Calculated properties

Q: What does DFT (r2SCAN) give for the Al–Li complex (Al_Si–Li_i) in Si (q = 0) (remark: such values missed their lab check; one k-point can split like atoms by about 0.3 eV; the frozen core may make Si's shifts 10 to 20% too large)?
A: The mean initial-state Si 2p binding energy shift of 3 atoms at 2.3 Å from the defect centre, relative to the pristine crystal is -0.37 eV, the mean initial-state Si 2p binding energy shift of 3 atoms at 3.1 Å from the defect centre, relative to the pristine crystal is 0.17 eV, the initial-state Si 2p BE shift vs. pristine bulk (one atom at 3.6 Å from the defect center, lower-valued of 2 distinct environments there) is -0.53 eV, the silicon 2p initial-state chemical shift in binding energy, referenced to the perfect lattice and averaged over the 3 atoms in the higher-valued of 2 distinct sets lying 3.6 Å from the centre of the defect is 0.18 eV, the Si 2p binding energy shift relative to defect-free bulk in the initial-state approximation (single atom 4.0 Å from the defect centre) is -0.05 eV and the mean initial-state Si 2p binding energy shift of 3 atoms at 4.8 Å from the defect centre, relative to the pristine crystal is -0.09 eV.